DFT results

Within DFT (PBE), B2 NiMn (space group Pm-3m) (at 10 GPa) (remark: without LO-TO splitting) is found to have a highest phonon wavenumber at q = 0 (without LO–TO splitting) of 270 cm^-1.